First-principles data

[HSE06] GaN, gold atom occupying a gallium lattice site, charge 0, spin 1, about Cs symmetry, nucleus: Ga with 4 N at 1.94 to 1.95 Å, 3.24 Å from the atom with the most spin, mean of 2 alike (remark: the ground state is unsure; the isotropic part lacks core polarization): isotropic ⁶⁹Ga hyperfine coupling a = -26.3 MHz, axial ⁶⁹Ga hyperfine coupling b (A∥ = a + 2b) = -0.45 MHz
[PBEsol on HSE06 geometries] β-Ga2O3 in C2/m, Nb on Ga's site, charge +1, spin 1/2, on the Ga site with 6 O at a mean 2.00 Å, about Cs symmetry, nucleus: Ga with 4 O at 1.82 to 1.85 Å, 3.35 Å from the atom with the most spin, mean of 2 alike (remark: the isotropic part lacks core polarization): isotropic ⁶⁹Ga hyperfine coupling a = 57.6 MHz, axial ⁶⁹Ga hyperfine coupling b (A∥ = a + 2b) = 2.32 MHz